Computed values

SiO* + * → O* + Si* on Ru(0001), with * a surface site was studied in harmonic transition-state theory on r²SCAN+rVV10//rev-vdW-DF2 (remark: the same calculation in rev-vdW-DF2 missed its lab check on barriers), where its decadic logarithm of the forward rate coefficient in s⁻¹ at 200 °C equals 5.3, its decadic logarithm of the forward rate coefficient in s⁻¹ at 300 °C equals 6.6, its decadic logarithm of the forward rate coefficient in s⁻¹ at 400 °C equals 7.6, its common logarithm of the rate constant of the back reaction in s⁻¹ per site, at 300 °C and unit coverages equals 2.8 and its log10 of the reactive sticking coefficient at 300 °C equals 0.0.

Within rev-vdW-DF2, subsurface O_i in WSi2(112) (tetragonal, Si termination) (O in its lowest-energy position at depths up to 2.15 Å, 1.2 atoms nm⁻²) (remark: a host atom moved far off its site) is found to have a largest host-lattice atomic displacement u_max of 1.24 angstrom and an energy penalty for host lattice deformation of 1.99 eV.